{"formula": "MnP-type nickel germanide", "case": "(010) facet, 6.9 Å slab", "xc": "r2SCAN", "vacuum work function [eV]": 4.7}
{"formula": "orthorhombic intermetallic PdAuSn8", "sg": "C222, orthorhombic", "case": "(010) facet, 11.6 Å slab", "xc": "PBEsol", "vacuum work function [eV]": 4.1}
{"formula": "orthorhombic intermetallic WMo3", "sg": "Cmmm, orthorhombic", "case": "(010) facet, 8.9 Å slab", "xc": "WC", "vacuum work function [eV]": 4.4}
{"formula": "YMnAl", "case": "(100) film, about 10 Å thick (on the ordered crystal's own axes), with Pb for the outermost Al", "xc": "PBE", "vacuum work function [eV]": 3.6}
{"formula": "platinum ditelluride", "case": "In_Pt defect in a sheet, In doping level: 8.33%", "xc": "PBE", "vacuum work function [eV]": 4.8}
{"formula": "PtFe3", "case": "(111) film, about 8 Å thick", "xc": "PBEsol", "vacuum work function [eV]": 5.0}
{"formula": "ZrTiN2", "sg": "Pmmn", "case": "(100) surface, 9.3 Å film", "xc": "revPBE", "vacuum work function [eV]": 2.7}
{"formula": "titanium monocarbide", "case": "(001) thin film, ≈11 Å thick, Ti → Zr substitution at the outermost Ti sites", "xc": "vdW-DF2", "vacuum work function [eV]": 3.5}
{"formula": "FeCo2", "sg": "P-3m1", "case": "(0001) surface, 6.2 Å film", "xc": "LDA", "vacuum work function [eV]": 5.3}
{"formula": "TiSi2-type titanium digermanide", "case": "(100) facet, 3.7 Å slab", "xc": "r2SCAN", "vacuum work function [eV]": 4.1}
{"formula": "trigonal zirconium titanium carbide ZrTi2C3", "sg": "P-3m1, trigonal", "case": "(10-10) facet, 8.2 Å slab", "xc": "PBE", "vacuum work function [eV]": 4.0}
{"formula": "indium monosulfide", "case": "I_S defect in a sheet, sublattice concentration 1/18", "xc": "PBE+D3(BJ)", "remark": "doubtful", "vacuum work function [eV]": 4.2}